DFT results

| Compound | Space group | Case | Method | Result |
|---|---|---|---|---|
| MgS | P63mc | -1% biaxial strain in the (0001) plane | PET-OMat-S (machine-learned potential) | energy relative to the unstrained cell 1.457 meV/atom; mean in-plane stress, positive in tension -1.015 GPa |
| KScO2 | R-3m | +1.6% biaxial strain in the (0001) plane, other dimensions held | PBE | energy relative to the unstrained cell 5.510 meV/atom; mean in-plane stress, positive in tension 4.099 GPa |
| WSSe | - | 2D slab, under an in-plane biaxial strain of -0.75% | MACE-MPA-0 (machine-learned potential) | energy relative to the unstrained cell 1.529 meV/atom; mean in-plane stress, positive in tension -1.087 N/m |
| In<sub>2</sub>GaN<sub>3</sub> | P3m1 | +3% shear deformation between [1-100] and [0001] | LDA | energy relative to the unstrained cell 2.170 meV/atom; shear stress 1.672 GPa |
| ordered Ge<sub>0.25</sub>Si<sub>0.75</sub> | R3m | biaxially strained by -2.4% in the (0001) plane | GFN1-xTB (tight binding) | energy relative to the unstrained cell 14.81 meV/atom; mean in-plane stress, positive in tension -4.527 GPa |
| B1 CsCl | - | biaxially strained by +1% in the (001) plane | PBEsol+SOC | energy relative to the unstrained cell 0.689 meV/atom; mean in-plane stress, positive in tension 0.353 GPa |
| HfZrTi<sub>2</sub>O<sub>8</sub> | C222 | -1.5% strain applied along the [010] axis | r²SCAN | energy relative to the unstrained cell 1.348 meV/atom; uniaxial stress, positive in tension -2.066 GPa |
| wurtzite CdS | - | biaxially strained by +1.2% in the (0001) plane | PBEsol | energy relative to the unstrained cell 1.794 meV/atom; mean in-plane stress, positive in tension 1.123 GPa |
| gamma-In<sub>2</sub>S<sub>3</sub> | - | biaxially strained by -2% in the (0001) plane | PET-OMat-S+D3(BJ) (machine-learned potential) | energy relative to the unstrained cell 8.023 meV/atom; mean in-plane stress, positive in tension -3.006 GPa |
| In<sub>2</sub>AuGaP<sub>4</sub> | Pmm2 | biaxially strained by -2.4% in the (100) plane | PET-MAD-S 1.6 (machine-learned potential) | energy relative to the unstrained cell 9.908 meV/atom; mean in-plane stress, positive in tension -2.920 GPa |
| GeBiSb3Te7 | P3m1 | +1% biaxial strain in the (0001) plane | rev-vdW-DF2 | energy relative to the unstrained cell 1.321 meV/atom; mean in-plane stress, positive in tension 0.673 GPa |
| Mg<sub>2</sub>SnGeO<sub>6</sub> | R3 | +0.75% shear deformation between [0001] and [11-20] | rigid-ion Morse (force field) | energy relative to the unstrained cell 0.108 meV/atom; shear stress 0.432 GPa |